Computed values

PET-OMat-S (machine-learned potential) run on HfNbTa6Si8 (space group Amm2) finished: bulk modulus = 167 GPa
GFN1-xTB (tight binding) run on Al3InPAs3 (space group Pmm2, orthorhombic) finished: mixing energy relative to In4PAs3 and Al4PAs3 in the Pmm2 structure = -186.5 meV per atom
r²SCAN run on Al3PAs2 (space group I-4m2, tetragonal), Ga at the Al position (next to 4 As), 1 in 15 finished: substitution energy = 0.37 eV
PBE run on InAlPAs (space group R3m) finished: atomic volume = 24.8 Å³/atom
PBEsol run on zinc-blende BP (space group F-43m), O substituting for P, 1 in 27 (remark: doubtful) finished: substitution energy = 0.98 eV
PBEsol run on beta-silicon nitride(0001) surface (space group P63/m, hexagonal), 7.3 Å film finished: EA = 4.04 eV; vs expt.: Si3N4 (amorphous): electron affinity 2.1 eV
PBEsol run on PtNiSi2(100) surface (space group Pmn21, orthorhombic), 5.2 Å film finished: surface energy γ = 1.86 J m-2
PET-OMat-S (machine-learned potential) run on AuCuSn2(10-10) surface (space group P-3m1, trigonal), 11.0 Å film finished: surface energy γ = 0.61 J m-2
TPSS run on β-InGaO3(001) surface, 11.8 Å film finished: IP = 6.53 eV
PBEsol run on Rh3Si2 (space group P-3m1, trigonal), neutral antisite Si on the Rh sublattice (11-fold site), 30-atom cell finished: DOS near E_F (about ±0.4 eV) = 0.293 states/eV per atom
PBEsol run on tetragonal barium peroxide, F at the O position, 25% F finished: a-axis length = 3.738 Å, d_avg (doped site to nearest atom) = 2.135 Å, atomic volume change ΔΩ/Ω_0 = 3.815 %
r²SCAN run on AlGa2As3 (space group Imm2), Fe substituting for Ga, 1 in 10 finished: total spin moment per cell = 5 μB, maximum atom-resolved spin moment = 3.521 μB